According to ωB97X-D3(BJ), gaseous PI2⁻ (singlet, anion of: phosphorus diiodide) has a central atom–ligand distance d(P–I) of 2.477 Å and a bond angle ∠(I–P–I) of 99 °.